Computed values

When the junction between Pb0.5Sr0.5TiO3 and NaSbO3, (001) orientation, at the in-plane lattice constant of SrTiO3 is calculated with a dielectric-dependent hybrid + SOC (remark: this method failed a lab check: barrier for electrons), the conduction-band offset (second layer minus the first layer) is -1.22 eV.